## ordered Hf0.5Zr0.5O2 in Pc, no. 7, F_O–Y_Hf pair, polar orthorhombic phase, Hf and Zr in alternate (001) planes, charge -1, spin 1/2, on the O site with 1 Hf and 2 Zr at a mean 2.11 Å, about C1 symmetry, nucleus: O with 2 Zr at 2.14 to 2.17 Å and 2 Hf at 2.14 to 2.19 Å, 2.17 Å from the atom with the most spin
r²SCAN on HSE06 geometries results
remark: this charge is never the stable one
nuclear quadrupole coupling constant of ¹⁷O: -0.80 MHz
Voronoi spin population of the atom: 0.082 electrons

## monoclinic HfO2, In_Hf–Sc_Hf pair, charge -1, spin 1/2, about C1 symmetry, nucleus: O with 1 Hf at 2.10 Å, 1 Sc at 2.10 Å, 1 In at 2.40 Å and 1 O at 2.40 Å, with the most spin
r²SCAN on HSE06 geometries results
remark: a lower, rearranged state exists
nuclear quadrupole coupling constant of ¹⁷O: -11.9 MHz
Voronoi spin population of the atom: 0.643 electrons

## theta-Al2O3 in C2/m, F on O's site next to Mg on Al's site, charge +1, spin 1/2, on the O site with 3 Al at a mean 1.83 Å and the Al site with 6 O at a mean 1.93 Å, about C1 symmetry, nucleus: O with 3 Al at 1.76 to 1.89 Å, 2.95 Å from the atom with the most spin
r²SCAN on HSE06 geometries results
remark: HSE06, which gave the structure, may spread the hole too far
nuclear quadrupole coupling constant of ¹⁷O: 1.85 MHz
Voronoi spin population of the atom: 0.059 electrons

## baddeleyite (ZrO2), Sc_Zr–Sc_Zr pair, charge -1, spin 1/2, about C1 symmetry, nucleus: O with 2 Zr at 2.04 to 2.13 Å and 1 Sc at 2.06 Å, 2.84 Å from the atom with the most spin
r²SCAN on HSE06 geometries results
remark: this charge is never the stable one
nuclear quadrupole coupling constant of ¹⁷O: -1.11 MHz
Voronoi spin population of the atom: 0.050 electrons

## periclase (MgO), N_O–H_i pair, charge +1, spin 1/2, about Cs symmetry, nucleus: O with 6 Mg at 2.07 to 2.16 Å, 2.93 Å from the atom with the most spin, mean of 2 alike
r²SCAN on HSE06 geometries results
nuclear quadrupole coupling constant of ¹⁷O: -1.30 MHz
Voronoi spin population of the atom: 0.071 electrons